Calculated properties

[r2SCAN+rVV10] Co₀.₀₆₂In₀.₉₃₈Sb [F4̄3m], random solid solution: formation enthalpy = -0.15 eV atom⁻¹
[DFT-r2SCAN] Nb₃Si₁.₅Ga₀.₅ [P4/mbm], random solid solution: formation enthalpy = -0.66 eV atom⁻¹
[r2SCAN+rVV10] MoS2 [P63/mmc]: formation enthalpy = -0.97 eV atom⁻¹; vs observed: formation enthalpy = -271.8 kJ/mol (molybdenite, 298.15 K)
[r2SCAN+rVV10] TaHSe2 [R3m]: formation enthalpy = -0.86 eV atom⁻¹
[DFT-r2SCAN] Pt₂Hf₂Mg [P4/mbm]: formation enthalpy = -0.97 eV atom⁻¹
[r2SCAN+U] majindeite (Mo₃Mg₂O₈): formation enthalpy = -2.29 eV atom⁻¹
[DFT-r2SCAN] InAgTh [P6₃/mmc]: formation enthalpy = -0.32 eV atom⁻¹
[r2SCAN+rVV10] MgCdZn2Se4 [I-42m]: formation enthalpy = -0.94 eV atom⁻¹
[DFT-r2SCAN] Nb₀.₃₇₅Hf₀.₆₂₅O₂ [P2₁/c], random solid solution: formation enthalpy = -3.38 eV atom⁻¹
[r2SCAN+rVV10] HgPb₂O₂Br₂ [C2/m]: formation enthalpy = -1.06 eV atom⁻¹
[r2SCAN+U] YTi0.25Al0.75O3 [Pnma], random alloy: formation enthalpy = -3.68 eV atom⁻¹
[r2SCAN+rVV10] GaCd₂CuSe₄ [I4̄2m]: formation enthalpy = -0.62 eV atom⁻¹